DFT results

r²SCAN+rVV10 predicts that CaBa<sub>2</sub>Br<sub>6</sub> [#166] has a volume of 37.9 Å³ per atom.